First-principles data

formula & symmetry & theory & Re(ε) at 633 nm & imaginary permittivity ε″ at 633 nm \\
\hline
Ag₁₂ZnSn₃ & P4/mmm, No. 123 & r2SCAN & -18 & 6.7 \\
Cu3Ag & C2/m & r2SCAN & -11 & 6.8 \\
Zr₃PdGa₃ & C2/m, No. 12 & r2SCAN & -0.05 & 16 \\
manganese distannide (MnSn₂) & I4/mcm, No. 140 & r2SCAN & -14 & 31 \\
Hf₂MoGa & P4/mmm, No. 123 & r2SCAN & 12 & 24 \\
Ca₂Cu₅Al₅ & Pmmm, No. 47 & r2SCAN & -0.66 & 19 \\
Sc₃AgN & I4/mcm, No. 140 & r2SCAN & 7.1 & 12 \\
Ba₄BiBr₃ & Cmmm, No. 65 & r2SCAN+rVV10 & 2.7 & 1.8 \\
CaPd₁₂ & P6/mmm, No. 191 & r2SCAN & -9.0 & 18 \\
Sc₆Sn₂C & Fm3̄m, No. 225 & r2SCAN & 8.2 & 12 \\
La₂Mg₃Zn₂ & C2/m, No. 12 & r2SCAN & -9.8 & 24 \\
Zr3Zn2Al4 & C2/m & r2SCAN & 4.8 & 18 \\